Formula; Symmetry; Case; Theory; Remark; Surface energy [J/m²]
tetragonal Cu3SbTe4; I-42m, no. 121; (1 1 1) slab; r2SCAN+rVV10; -; 0.44
monoclinic LiCa2IBr2ClF; P2_1/m, no. 11; (1 0 1) slab, same orientation, cut at a different position; r2SCAN+rVV10; -; 0.24
cubic Nb3V; Fm-3m, no. 225; (2 1 0) slab; r2SCAN+rVV10; -; 2.69
triclinic Ni17Ga6O26; P1, no. 1; (1 0 1) slab; r2SCAN+U; may be polar; 1.45
hexagonal Zr5Ir3C; P6_3/mcm, no. 193; (11-21) slab; r²SCAN; -; 1.95
rhombohedral HfNb9C2P7SBr; R3m, no. 160; (0001) slab; r2SCAN+D4; -; 0.24
rhombohedral Sr4H2O3; R-3m, no. 166; (0001) slab; r²SCAN; -; 0.30
triclinic EuBi11O11(SO3)6F; P1, no. 1; (1 0 0) slab; r²SCAN; -; 0.38
orthorhombic Bi2Ga4O9; Pbam, no. 55; (0 1 0) slab; r²SCAN; -; 0.79
monoclinic Sc4V7C9; Cm, no. 8; (2 0 1) slab; r²SCAN; -; 1.63
tetragonal Cs2Pt(CN)4; I4/mcm, no. 140; (1 1 2) slab; r²SCAN; -; 0.12
orthorhombic TiTa2Co2CuInSn2; Imm2, no. 44; (0 2 1) slab, NSP calculation; r²SCAN; may be polar; 2.15
tetragonal Ti3Cu4Sn4; I-42m, no. 121; (1 0 0) slab; r²SCAN; -; 1.13
tetragonal NaGa3Ge; P4/mmm, no. 123; (0 0 1) slab; r²SCAN; -; 0.60
Hf2Ta4Rh7GeSb5Te; P1; (001) surface; r²SCAN; may be polar; 1.56
cubic Ti3VIr2O; Fd-3m, no. 227; (3 3 1) slab; r²SCAN; -; 2.55
LaSc7Au8Ge8; P3m1; (11-22) surface; r²SCAN; -; 1.20
KTl3Cr2V2Cl10F2; P1; (10-2) surface; r²SCAN; perhaps lowered by a distortion; 0.50
trigonal WMoO6; P3m1, no. 156; (10-10) slab; r²SCAN; -; 0.55
orthorhombic TiGeSi; Cmcm, no. 63; (1 3 1) slab; r²SCAN; -; 1.42
orthorhombic Ta4CN3; Fmm2, no. 42; (0 0 1) slab; r²SCAN; -; 2.78
hexagonal TaNbC2; P6_3/mmc, no. 194; (10-13) slab; r²SCAN; -; 2.51
Zr2Pb2C; P-3m1; (0001) surface; r²SCAN; -; 0.10
rhombohedral Pd4Sb; R-3m, no. 166; (10-14) slab; r²SCAN; -; 1.23
orthorhombic LaNb3O9; Pnma, no. 62; (0 1 1) slab; r²SCAN; perhaps lowered by a distortion; 1.04
monoclinic TiVO4(OH); Cc, no. 9; (0 1 0) slab; r2SCAN+U+rVV10; -; 0.87
tetragonal NaPaO3; P4/nmm, no. 129; (1 0 2) slab; r2SCAN+rVV10; -; 0.73
Y9Hf10N20; P-1; (012) surface; r²SCAN; -; 1.33
trigonal Ba23ZnSb8(BO3)8; P3m1, no. 156; (11-20) slab; r²SCAN; -; 0.93
tetragonal Ag2BeSnS4; I-42m, no. 121; (1 1 0) slab; r²SCAN; -; 0.45
monoclinic Mg2InGaI6; P2_1/m, no. 11; (1 0 1) slab; r2SCAN+rVV10; -; 0.19
hexagonal zirconium monoxide; P-62m, no. 189; (11-20) slab; r²SCAN; -; 1.77